Within ωB97M-V/C-PCM//B3LYP-D4, the aqueous cleavage of the Si-O bond of C6H18O3Si3 (SMILES C[Si]1(C)O[Si](C)(C)[O:2][Si:1](C)(C)O1, between its mapped atoms) by OH⁻ (3 additional explicit water molecules, 1 M etchant, associative mechanism) (remark: this method missed its lab check; the change with temperature is unreliable) is found to have a log10 of the per-bond transition state theory rate in s⁻¹ at 80 °C in 1 M etchant of 0.7.
the aqueous-phase H$_2$O$_2$ oxidation of the Si(SiH$_3$)$_2$(OH)-SiH$_3$ cluster model of Si at its Si-Si bond (no further explicit waters, etchant at 1 mol/L, one-step oxidation) was studied in ωB97M-V/C-PCM//B3LYP-D4 (remark: this method missed its lab check; the change with temperature is unreliable; a closed shell was kept, though an open one is lower; probably too high, as this functional overestimates saddles with a long O-O bond), where its log10 of the per-bond transition state theory rate in s⁻¹ at 80 °C in 1 M etchant equals -10.6.
Within PBE0-D3(BJ)/SMD//B3LYP-D4, the aqueous cleavage of the Si-O bond of Si(CH2Cl)(OH)2-OSiH3 (a cluster model of a low-k film or a silane's monolayer) by HF (3 additional explicit water molecules, 1 M etchant, associative mechanism) (remark: this method missed its lab check; the change with temperature is unreliable) is found to have a log10 of the per-bond transition state theory rate in s⁻¹ at 80 °C in 1 M etchant of 3.0.
Si–Cl bond cleavage in SiCl$_3$-Cl by HF$_2$⁻ in aqueous solution (3 additional explicit water molecules, 1 M etchant, associative mechanism) was studied in DLPNO-CCSD(T)/CBS//B3LYP-D4 plus ωB97M-V/SMD solvation (remark: this method missed its lab check; the change with temperature is unreliable), where its log10 of the per-bond transition state theory rate in s⁻¹ at 80 °C in 1 M etchant equals 4.7.
the aqueous oxidation of the Si-Si bond of SiF-Si under the dimer of a nine-atom cage cut from Si(100) and capped with H (a cluster model of silicon) by HO2⁻ (3 extra explicit H2O, [etchant] = 1 M, multistep oxidation pathway) was studied in LC-ωPBE-D3(BJ)/SMD//B3LYP-D4 (remark: this method missed its lab check; the change with temperature is unreliable), where its log10 of the per-bond transition state theory rate in s⁻¹ at 80 °C in 1 M etchant equals 7.2.
Within r²SCAN-D4/SMD//B3LYP-D4, the SiH$_2$(OH)-Si(GeH$_3$)$_3$ + HF reaction in water (Si-Si cleavage, SiGe cluster model) (3 additional explicit water molecules, 1 M etchant, associative mechanism) (remark: this method missed its lab check; the change with temperature is unreliable) is found to have a log10 of the per-bond transition state theory rate in s⁻¹ at 80 °C in 1 M etchant of 1.7.
the aqueous cleavage of the Si-N bond of Si(CH3)(NH2)2-NHSiH3 (a cluster model of SiCN) by OH⁻ (3 further explicit waters, etchant at 1 mol/L, associative path) was studied in ωB97M-V/C-PCM//B3LYP-D4 (remark: this method missed its lab check; the change with temperature is unreliable; ωB97M-V's Si-N barriers are far below those from measured etch rates), where its log10 of the per-bond transition state theory rate in s⁻¹ at 80 °C in 1 M etchant equals -1.7.
Within DLPNO-CCSD(T)/CBS//B3LYP-D4 plus ωB97M-V/SMD solvation, hydrolysis of the Si–N bond in the silicon nitride cluster model Si(NHSiH$_3$)$_2$(OH)-NHSiH$_3$ by water in aqueous solution (direct pathway with no adduct intermediate, in pure water, 3 extra water molecules treated explicitly) (remark: this method missed its lab check; the change with temperature is unreliable; ωB97M-V's Si-N barriers are far below those from measured etch rates) is found to have a log10 of the Eyring rate constant per bond (s⁻¹) in pure water at 80 °C of -5.0 and a log10 of the Eyring rate constant per bond (s⁻¹) in pure water at 160 °C of -3.3.
the aqueous cleavage of the Ti-N bond of Ti(OH)3-NHTi(OH)3 (a cluster model of the oxidised surface of a nitride of Ti) by oxalic acid (3 additional explicit H₂O, etchant at 1 mol L⁻¹, path starting with binding of the new group at the metal center) was studied in ωB97M-V/C-PCM//B3LYP-D4 (remark: this method missed its lab check; the change with temperature is unreliable; rough, as its top isn't a saddle; the metal has fewer neighbors than in many solids, so may react far more easily than its film; the metal may hold too few waters; ωB97M-V's barriers on metals are below measured ones; forms with a further bridge, which can be much lower, were left out), where its log10 of the per-bond transition state theory rate in s⁻¹ at 80 °C in 1 M etchant equals 0.7.
the aqueous cleavage of the Si-Si bond of SiH-Si across the dimer of a nine-atom cage cut from Si(100) and capped with H (a cluster model of silicon) by water (3 further explicit waters, in pure water, direct path with no adduct) was studied in r²SCAN-D4/SMD//B3LYP-D4 (remark: this method missed its lab check; the change with temperature is unreliable), where its log10 of the Eyring rate constant per bond (s⁻¹) in pure water at 80 °C equals -1.9 and its log10 of the Eyring rate constant per bond (s⁻¹) in pure water at 160 °C equals -0.6.
the aqueous cleavage of the Si-O bond of Si(NH2)3-OSiH3 (a cluster model of silicon oxynitride) by F⁻ (3 further explicit waters, etchant at 1 mol/L, associative path) was studied in PBE0-D3(BJ)/SMD//B3LYP-D4 (remark: this method missed its lab check; the change with temperature is unreliable), where its log10 of the per-bond transition state theory rate in s⁻¹ at 80 °C in 1 M etchant equals 1.0.
the aqueous cleavage of the Si-Si bond of Si(OSiH3)(SiH3)2-SiH3 (a cluster model of silicon under its native oxide) by water (associative reaction in pure water with 3 more waters included explicitly) was studied in ωB97M-V/C-PCM//B3LYP-D4 (remark: this method missed its lab check; the change with temperature is unreliable; a lower path may exist), where its log10 of the Eyring rate constant per bond (s⁻¹) in pure water at 80 °C equals -6.6 and its log10 of the Eyring rate constant per bond (s⁻¹) in pure water at 160 °C equals -4.6.
Within ωB97M-V/C-PCM//B3LYP-D4, the cleavage of the Si–H bond in Si(OH)$_2$F-H by aqueous HF (3 additional explicit water molecules, 1 M etchant, associative mechanism) (remark: this method missed its lab check; the change with temperature is unreliable) is found to have a log10 of the per-bond transition state theory rate in s⁻¹ at 80 °C in 1 M etchant of 0.2.
Within PBE0-D3(BJ)/SMD//B3LYP-D4, the aqueous cleavage of the Ge-H bond of Ge(SiH3)F2-H (a cluster model of SiGe) by water (3 further explicit waters, in pure water, associative path) (remark: this method missed its lab check; the change with temperature is unreliable; ωB97M-V's barriers for Ge and SiGe are far above those from measured etch rates) is found to have a log10 of the Eyring rate constant per bond (s⁻¹) in pure water at 80 °C of -4.2 and a log10 of the Eyring rate constant per bond (s⁻¹) in pure water at 160 °C of -2.5.
the aqueous cleavage of the Si-N bond of SiF2-NH in the ring SiF2NH(SiH2NH)2 (a cluster model of silicon nitride) by HF with H3O⁺ (1 M pre-complexed etchant, +3 explicit H2O, associative route) was studied in LC-ωPBE-D3(BJ)/SMD//B3LYP-D4 (remark: this method missed its lab check; the change with temperature is unreliable; rough, as its top isn't a saddle; ωB97M-V's Si-N barriers are far below those from measured etch rates), where its log10 k (Eyring, per bond, k in s⁻¹, 80 °C, 1 M preassociated etchant) equals 7.2.
F⁻-induced Si–Sn bond scission in the SiGeSn model cluster Si(OH)$_3$-SnH$_3$ in water (3 additional explicit water molecules, 1 M etchant, associative mechanism) was studied in LC-ωPBE-D3(BJ)/SMD//B3LYP-D4 (remark: this method missed its lab check; the change with temperature is unreliable), where its log10 of the per-bond transition state theory rate in s⁻¹ at 80 °C in 1 M etchant equals 4.8.